Crystal; Space group; System; Functional; Remark; Substitution energy [eV]
TiIr2RhAl4; R-3m; Ge substituting for Al (8-fold site), 1 in 16; PET-OMat-S (machine-learned potential); not the ground state; 0.6
ilmenite-type MgGeO3; -; tin incorporated on the magnesium sublattice, sublattice concentration 1/8; HSE06; -; 6.4
A15 Cr3Rh; -; yttrium incorporated on the chromium sublattice, sublattice concentration 1/24; MS-PBEl; doubtful: it includes the strain energy of another functional's geometry; 1.3
rhombohedral SnSb2Te4; R-3m; titanium incorporated on the antimony sublattice, sublattice concentration 1/8; HSE06; doubtful: it includes the strain energy of another functional's geometry; -1.8
B20 PtAl; -; silicon incorporated on the aluminum sublattice, sublattice concentration 1/16; r2SCAN; -; 1.0
γ′-TaCo3; -; lead incorporated on the tantalum sublattice, sublattice concentration 1/8; r2SCAN; -; 3.3
rhombohedral LaYSbTe; R3m; lead incorporated on the antimony sublattice, sublattice concentration 1/7; HSE06; doubtful: it includes the strain energy of another functional's geometry; 1.2
Sc8SnSb5; I-4; Bi substituting for Sb (site 1 of 2), 1 in 10; PET-OMAD-S (machine-learned potential); -; 0.6
TiWCN; P3; V substituting for Ti (site 3 of 3), 1 in 9; r2SCAN; -; 0.6
LuMn4Al8; C2/m; Pb substituting for Al (14-fold site), 1 in 16; SCAN+rVV10; doubtful: it includes the strain energy of another functional's geometry; 1.7
orthorhombic RuB2; Pmmn; indium incorporated on the ruthenium sublattice, sublattice concentration 1/8; PBEsol; -; 5.0
D022 VAl3; -; scandium incorporated on the vanadium sublattice, sublattice concentration 1/9; r2SCAN; -; 0.4
monoclinic InAt3; C2/m; magnesium incorporated on the indium sublattice, sublattice concentration 1/8; r²SCAN+D3(BJ)-ATM+SOC; doubtful: it includes the strain energy of another functional's geometry; -0.9
cubic PdAl; P213; gold incorporated on the palladium sublattice, sublattice concentration 1/16; TM; doubtful: it includes the strain energy of another functional's geometry; 0.7
trigonal Ga2AlN3; P31m; tin incorporated on the gallium sublattice (site 1 of 2), sublattice concentration 1/12; LAK; doubtful: it includes the strain energy of another functional's geometry; 4.1
monoclinic Al3PAs2; Pm; carbon incorporated on the phosphorus sublattice (site 1 of 2), sublattice concentration 1/8; r2SCAN; -; 2.6
GeS2; I-42d; I substituting for S, 1 in 20; r2SCAN; -; 1.4
rhombohedral RhBO3; R-3c; ruthenium incorporated on the rhodium sublattice, sublattice concentration 1/8; PET-OMat-S (machine-learned potential); -; 0.0
Mn5Si3-type Zr5Si3; -; niobium incorporated on the zirconium sublattice (8-fold site), sublattice concentration 1/20; PBEsol; -; 0.1
monoclinic Ca3PdZn8; C2/m; cadmium incorporated on the calcium sublattice (16-fold site), sublattice concentration 1/9; PET-OMat-S (machine-learned potential); -; 0.5
orthorhombic Ti2As; Pnma; gallium incorporated on the arsenic sublattice, sublattice concentration 1/8; r²SCAN-L; -; 1.7
TiCo6Si6; P-31m; Sb substituting for Si (site 1 of 3), 1 in 18; HSE06; doubtful; 2.2
tetragonal HfZr4Zn3; P4/mmm; niobium incorporated on the zirconium sublattice (next to 4 Hf, 4 Zn and 4 Zr), sublattice concentration 1/16; r²SCAN+SOC; doubtful: it includes the strain energy of another functional's geometry; 0.6
tetragonal Mg2CdZn2O5; I-4m2; lanthanum incorporated on the magnesium sublattice, sublattice concentration 1/10; PBEsol; -; -0.9
tetragonal LaRuFeP2; I-4m2; hafnium incorporated on the lanthanum sublattice, sublattice concentration 1/5; HSE06; -; 1.7
TiMoN2; P63/mmc; W substituting for Mo, 1 in 8; PET-OMat-S (machine-learned potential); -; 0.1
tetragonal Ca2Au3InGa4; P-4m2; aluminum incorporated on the indium sublattice, sublattice concentration 1/4; r²SCAN+SOC; doubtful: it includes the strain energy of another functional's geometry; -0.2
trigonal SrBi2O6; P-31m; hafnium incorporated on the bismuth sublattice, sublattice concentration 1/6; TM; -; -5.6
2H-AgAlO2; -; rhenium incorporated on the aluminum sublattice, sublattice concentration 1/8; r2SCAN; doubtful; 6.7
rhombohedral Sc2Zn2O5; R3m; hafnium incorporated on the scandium sublattice (5-fold site), sublattice concentration 1/8; r²SCAN+rVV10; doubtful: it includes the strain energy of another functional's geometry; 1.7
hexagonal WSTe; P-6m2; arsenic incorporated on the tellurium sublattice, sublattice concentration 1/8; rVV10; -; 0.2
A-site-ordered perovskite CaPd3V4O12; -; gallium incorporated on the vanadium sublattice, sublattice concentration 1/8; SCAN+rVV10; doubtful: it includes the strain energy of another functional's geometry; 2.3